1. Hf2VSe3Te3 [P3m1]: r²SCAN+rVV10 N(E) within ~0.2 eV of E_F 0.353 states/eV per atom, spin polarisation near the Fermi level 58.18 %, maximum atom-resolved spin moment 1.637 μB
2. AlNi7Ge2 [I4/mmm, #139], biaxially strained by +1.5% in the (001) plane: DFT (LDA) N(E) within ~0.2 eV of E_F 0.417 states/eV per atom
3. Fe6MnGe [P-6m2, #187]: DFT-HSE06 (remark: doubtful: the cells may differ in a second way, such as a distortion that only some of them made, so their differences needn't come from the stated change) N(E) within ~0.2 eV of E_F 0.333 states/eV per atom
4. AlZn4Zr5 [P4/mmm, #123]: WC (remark: doubtful: it relaxed to a cell whose proportions differ from the given one's by over 8%) N(E) within ~0.2 eV of E_F 0.683 states/eV per atom
5. Bi2RuKO6 [R3, #146]: DFT-r2SCAN N(E) within ~0.2 eV of E_F 0.188 states/eV per atom, spin polarisation near the Fermi level -62.33 %, maximum atom-resolved spin moment 1.920 μB
6. Pu2Rh2In [P4/mbm], +0.8% uniaxial strain along [100]: DFT-HSE06 N(E) within ~0.2 eV of E_F 0.448 states/eV per atom, spin polarisation near the Fermi level 19.84 %, maximum atom-resolved spin moment 4.691 μB
7. NiGeTe2 [P4/nmm]: SCAN N(E) within ~0.2 eV of E_F 0.568 states/eV per atom
8. MoB [I41/amd, #141], uniaxial [001] strain of +1%: r²SCAN+rVV10+SOC N(E) within ~0.2 eV of E_F 0.316 states/eV per atom
9. Ta5CN4 [R-3m, #166]: DFT-r2SCAN (remark: doubtful) N(E) within ~0.2 eV of E_F 0.366 states/eV per atom
10. V2Ce [P6/mmm, #191]: DFT-PBEsol N(E) within ~0.2 eV of E_F 1.812 states/eV per atom, Fermi-surface average of v_F 2.298 10⁵ m/s, elastic constant C11 149.3 GPa, elastic constant C12 107.6 GPa, elastic constant C13 67.60 GPa, elastic constant C33 114.6 GPa
11. ReW2S4Se2 [Cm, #8], at 1 GPa: rev-vdW-DF2 N(E) within ~0.2 eV of E_F 0.453 states/eV per atom
12. Pt2PdSi4 [R-3m, #166], biaxially strained by -2.4% in the (0001) plane: DFT (LDA) N(E) within ~0.2 eV of E_F 0.356 states/eV per atom
13. Au3Ni4 [I4/mmm, #139]: WC N(E) within ~0.2 eV of E_F 1.226 states/eV per atom, spin polarisation near the Fermi level -67.37 %, maximum atom-resolved spin moment 0.525 μB
14. BiHfMg [P4/nmm, #129]: DFT (LDA) N(E) within ~0.2 eV of E_F 0.316 states/eV per atom
15. V2CoAl [Immm]: DFT-r2SCAN N(E) within ~0.2 eV of E_F 0.576 states/eV per atom, Fermi-surface average of v_F 3.001 10⁵ m/s
16. Co4Fe3Ni [P-4m2], at 12 GPa: DFT-HSE06 N(E) within ~0.2 eV of E_F 0.338 states/eV per atom, spin polarisation near the Fermi level -39.75 %, maximum atom-resolved spin moment 3.067 μB
17. CoCu3Al3 [R3m]: DFT-r2SCAN N(E) within ~0.2 eV of E_F 0.427 states/eV per atom, spin polarisation near the Fermi level -35.07 %, maximum atom-resolved spin moment 1.139 μB
18. ordered Nb0.375Ta0.625 [P4/mmm, #123], at the lattice parameters of V3Ta5: r²SCAN-L N(E) within ~0.2 eV of E_F 1.255 states/eV per atom
19. Heusler GaMnCo2, uniaxial ε_[110] = -2.4%, ε_⊥ = 0: DFT-r2SCAN N(E) within ~0.2 eV of E_F 0.529 states/eV per atom, Fermi-surface average of v_F 2.326 10⁵ m/s, spin polarisation near the Fermi level 38.68 %, maximum atom-resolved spin moment 2.789 μB [experiment: unstrained GaMnCo2 (L21, Fm-3m): ordered moment 3 μB (for Mn)]
20. WHf4N4 [I4/m, #87], biaxially strained by +3.6% in the (100) plane: TPSS N(E) within ~0.2 eV of E_F 0.208 states/eV per atom
21. PdCu3Co4 [P-6m2, #187]: OFR2 N(E) within ~0.2 eV of E_F 0.802 states/eV per atom, spin polarisation near the Fermi level -62.67 %, maximum atom-resolved spin moment 1.782 μB
22. PdNiGe2 [P21/m], -3.6% uniaxial strain along [001]: rev-vdW-DF2 N(E) within ~0.2 eV of E_F 0.326 states/eV per atom, σ (uniaxial, tension positive) -3.279 GPa
23. HfPdSb [P-62m]: DFT (LDA) N(E) within ~0.2 eV of E_F 0.751 states/eV per atom
24. V6Ga2C [P4/mmm]: DFT-r2SCAN N(E) within ~0.2 eV of E_F 0.655 states/eV per atom, G_VRH 79.06 GPa, isotropic Young's modulus in the Voigt–Reuss–Hill (VRH) scheme 209.2 GPa, elastic constant C11 300.9 GPa, elastic constant C12 151.3 GPa, elastic constant C13 144.8 GPa
25. Ga2Ba3Ge2 [Immm, #71]: SCAN+rVV10 N(E) within ~0.2 eV of E_F 0.349 states/eV per atom
26. TaZrN2 [Pmma, #51]: LAK N(E) within ~0.2 eV of E_F 0.400 states/eV per atom
27. ordered Ta0.5Nb0.5N [P3m1, #156]: LAK N(E) within ~0.2 eV of E_F 0.208 states/eV per atom
28. Ti4O5 [I4/m, #87], biaxially strained by -2% in the (100) plane: GFN1-xTB (tight binding) N(E) within ~0.2 eV of E_F 1.529 states/eV per atom, strain energy -22.55 meV per atom, mean in-plane stress (negative in compression) 8.364 GPa
29. Sn3Si2C3 [Fmm2, #42], at the lattice parameters of Ge3Si2C3: DFT (LDA) N(E) within ~0.2 eV of E_F 0.103 states/eV per atom
30. NiPd4Fe4Mn [P4mm, #99]: DFT-PBEsol N(E) within ~0.2 eV of E_F 0.692 states/eV per atom, spin polarisation near the Fermi level -51.90 %, maximum atom-resolved spin moment 3.432 μB
31. SnTi3 [Pm-3m, #221], shear strain of +1.12% between the [110] and [001] directions: AM05 N(E) within ~0.2 eV of E_F 1.491 states/eV per atom, strain energy 0.642 meV per atom, shearing stress (τ) 1.056 GPa
32. AlCu5Co2 [R-3m, #166], uniaxial [0001] strain of +1.5%: SOGGA N(E) within ~0.2 eV of E_F 0.628 states/eV per atom, spin polarisation near the Fermi level -45.13 %, maximum atom-resolved spin moment 1.573 μB